DFT results

With PBEsol, we obtain for Be1 Mg1 Te3 Zn1 (P3m1, no. 156) a calculated bandgap energy of 1.83 eV.

Calculations on C1 Ge3 Si4 (Cm, no. 8) with vdW-DF3-opt1 yield a V/N of 18.3 Å^3/atom.

With HSE06, we obtain for the (11-20) surface of Cs2PdTeO6 (P-3m1) (6.4 Å film) an E_vac − E_CBM of 2.91 eV.

Calculations on Ag1 Br1 Cl1 (Cm, no. 8) with rVV10 yield a B_0 of 26 GPa.

With PBEsol, we obtain for a Cl atom occupying a S lattice site (site 1 of 4) in Rb1 S2 Sb1 (P-1, no. 2) (on 1 of 16 sublattice sites) a calculated energy separation between the highest filled and lowest empty states of 0.288 eV.

Calculations on As3 Ga2 In1 (P-4m2, no. 115) with DD-RSH-CAM yield a calculated largest energy gap near the Fermi level of 0.852 eV and a calculated energy separation between the highest filled and lowest empty states of 0.852 eV.

With AM05, we obtain for Mo1 W6 (Fmmm, no. 69) an electronic density of states near the Fermi level (within about 0.2 eV) of 0.496 states/eV per atom.

With HISS, we obtain for a Sb atom occupying a Se lattice site in Cd1 Hg2 S2 Se1 (C2, no. 5) (on 1 of 4 sublattice sites) a calculated largest energy gap near the Fermi level of 0.617 eV, a calculated energy separation between the highest filled and lowest empty states of 0.617 eV, a total spin moment per cell of 1 Bohr magnetons and a largest atomic spin magnetic moment of 0.333 Bohr magnetons.

Calculations on a S atom occupying an O lattice site (site 7 of 8) in O8 P2 Sr1 Zr1 (P-1, no. 2) (on 1 of 32 sublattice sites) with r2SCAN (remark: doubtful: the cell isn't fully relaxed) yield a substitution energy E_sub of 3.73 eV.

With PET-OMat-S (machine-learned potential), we obtain for a Sn atom occupying an Al lattice site (site 2 of 2) in Al2 As3 B3 Sb2 (C2, no. 5) (on 1 of 10 sublattice sites) a substitution energy E_sub of 1.46 eV.

Calculations on a two-dimensional (2D) nanosheet of F2 H2 Sn1 (P21, no. 4) (2-layer slab) with HSEsol yield a valence band maximum below the vacuum level of 6.58 eV.

Calculations on Ag6 Mg1 Y1 (C2/m, no. 12) with r2SCAN yield an electronic density of states near the Fermi level (within about 0.4 eV) of 0.369 states/eV per atom.

Calculations on a C atom occupying a B lattice site in CrB-type nickel monoboride (dopant: C, 12.5%) with PBEsol yield an electronic density of states near the Fermi level (within about 0.4 eV) of 0.353 states/eV per atom.

Calculations on a neutral S vacancy defect (site 2 of 2) in P1 S4 Sc5 (Immm, no. 71) (supercell size: 30 atoms, reference: pure elements) with HSE06 (remark: doubtful: it includes the strain energy of another functional's geometry) yield a ΔE_f of 4.04 eV.

With LDA+U, we obtain for inverse trirutile WV2O6 (001) (17.2 Å thick) (remark: doubtful: the cells may differ in a second way, such as a distortion that only some of them made, so their differences needn't come from the stated change) a total magnetic moment per atom of 0.33 μB per atom.

With r2SCAN0, we obtain for a neutral Mg vacancy in Li2MgSi (F-43m) (64-atom cell) a largest atomic spin magnetic moment of 0.087 Bohr magnetons.